Calculated properties

Formula	Symmetry	Case	Theory	Remark	Result
Zr4AuGe	P4/mcc, #124	-	HSEsol	-	DOS within ~0.4 eV of EF 0.702 states/eV per atom
ordered PdIn0.75Al0.25	P4/mmm, #123	-	PBEsol	without LO-TO splitting	highest phonon wavenumber at q = 0 (without LO–TO splitting) 276 cm⁻¹
NbNiSi	P4/nmm, #129	(100) face, 8.8 Å film	PBEsol	-	DOS within ~0.2 eV of EF 0.949 states/eV per atom
Ta2NbMo2S10	Cm, #8	two-dimensional crystal, 2 layers	vdW-DF	-	work function φ 6.08 eV
NiAs-type AlAs	P63/mmc	Br substituting for As, 1 in 24	LDA	-	DOS within ~0.4 eV of EF 0.198 states/eV per atom
Mo5Ag	P2/m	-	PBEsol	-	E_f 0.22 eV/atom
PNO	I212121	neutral O interstitial, 48-atom cell, from the pure elements	vdW-DF	doubtful: it includes the strain energy of another functional's geometry	energy of formation 1.14 eV
ordered Hf0.5Ti2.5VN2	Pm, #6	N(i)[0] defect, 36-atom cell	HSE06	-	DOS within ~0.4 eV of EF 0.357 states/eV per atom
LaCu2O4	I4_1/a, #88	-	BEEF-vdW	-	DOS within ~0.4 eV of EF 0.362 states/eV per atom; spin polarisation of the electronic states near the Fermi level 16.58 %; maximum local spin moment 0.262 μ_B
MgAg2TiS4	I-4, #82	(100) face, 5.6 Å film	HSE06	-	VBM depth below vacuum 6.51 eV
ordered Zr0.5Ti0.5Se2	P2/m, #10	Pt(Ti) defect, 1 in 4	PBEsol	doubtful: it includes the strain energy of another functional's geometry	ΔE_sub 2.82 eV
Pb3SnS4	P2_1/m, #11	(010) face, 6.2 Å film	HSEsol	-	theoretical minimum direct energy gap 1.319 eV
Nb2Fe	I4/mmm, #139	-	PET-OMat-S (machine-learned potential)	-	G_VRH 43.32 GPa; isotropic Young's modulus in the Voigt–Reuss–Hill (VRH) scheme 120.4 GPa; C11 224.3 GPa; C12 171.8 GPa; C13 150.5 GPa; C33 241.2 GPa
Ti2MoSb	P4/mmm, #123	-	LDA	-	theoretical band gap 0.00 eV
Hf2NbSe2Te4	P3m1, #156	V(Se)[0] defect (site 1 of 2), 36-atom cell	optB88-vdW	-	DOS within ~0.4 eV of EF 0.482 states/eV per atom
KAuCl2	P6_3/mmc, #194	(11-20) face, 12.4 Å film	WC	doubtful: it includes the strain energy of another functional's geometry	surface formation energy 0.13 J m⁻²
MnSb2O6	P-31m	neutral Mn interstitial, 27-atom cell, from the pure elements	PBEsol	-	energy of formation 1.55 eV
Ni4Au2Si7	C2/m, #12	(001) face, 14.9 Å film	r2SCAN	-	work function φ 4.92 eV
lithium azide (LiN3)	-	(010) face, 9.9 Å film	HSE06	-	theoretical band gap 5.26 eV
TaNi	P4/nmm	-	HSE06	-	average volume per atom 14.2 Å^3/atom
LiScTiRuO6	P2_1, #4	-	r2SCAN	-	average distance from Ti to its 6 nearest neighbors 1.979 Å; average distance from Ru to its 6 nearest neighbors 1.990 Å
Hf3Ru2Ni	P4/mmm, #123	(110) face, 11.3 Å film	optB86b-vdW	-	DOS within ~0.2 eV of EF 0.774 states/eV per atom
MnIrCl6	C2	sheet, 1 layer	r²SCAN+rVV10	-	maximum local spin moment 4.007 μ_B
IrCo2Ni	P-6m2, #187	(11-20) face, 6.5 Å film	HSE06	-	DOS within ~0.2 eV of EF 0.236 states/eV per atom; spin polarisation of the electronic states near the Fermi level 22.27 %; maximum local spin moment 2.293 μ_B